Simulation summary

CF₃CF₂CF₂CF₂CF₂⁺ + F + 2e⁻ channel in electron ionization of gaseous C₅F₁₂, parent molecule: perfluoropentane by B2GP-PLYP-D3(BJ)//ωB97X-D3(BJ) (remark: this method's mean absolute error is over its lab check's limit) => minimum energy thermochemically required for the reaction at 0 K 14.10 eV
appearance of H⁺ from gaseous SnHBr under electron impact (co-products: SnBr + 2 e⁻) by ωB97M-V//ωB97X-D3(BJ) (remark: not checked against measurements) => minimum energy thermochemically required for the reaction at 0 K 15.94 eV
the gas-phase dissociative ionization e⁻ + CrI3 → CrI2⁺ (rearranged) + I + 2 e⁻ by r²SCAN-D4//ωB97X-D3(BJ) (remark: not checked against measurements; includes a large, rough spin-orbit shift) => minimum energy thermochemically required for the reaction at 0 K 10.80 eV
the gas-phase dissociative electron attachment e⁻ + CMe4 → CH2tBu⁻ + H, parent molecule: neopentane by CCSD(T)//ωB97X-D3(BJ) (remark: not checked against measurements) => minimum energy thermochemically required for the reaction at 0 K 4.20 eV
gas-phase dissociative ionization e⁻ + GeCl(OEt) → Ge(OEt)⁺ + Cl + 2 e⁻ by r²SCAN-D4//ωB97X-D3(BJ) (remark: not checked against measurements) => minimum energy thermochemically required for the reaction at 0 K 10.78 eV
gas-phase negative ion formation via e⁻ + GaCl(OH₂) → Ga(OH₂) + Cl⁻ by PBE0-D3(BJ)//ωB97X-D3(BJ) (remark: not checked against measurements) => minimum energy thermochemically required for the reaction at 0 K 1.30 eV
gas-phase dissociative electron attachment e⁻ + Zn(MeCp) → Zn + MeCp⁻ by r²SCAN-D4//ωB97X-D3(BJ) (remark: not checked against measurements) => minimum energy thermochemically required for the reaction at 0 K -0.86 eV
gas-phase dissociative electron attachment e⁻ + Si(OH)2(OEt)2 → Si(OH)2(OEt)⁻ + OEt by B2GP-PLYP-D3(BJ)//ωB97X-D3(BJ) (remark: not checked against measurements; a structure keeps a stray imaginary mode) => minimum energy thermochemically required for the reaction at 0 K 4.00 eV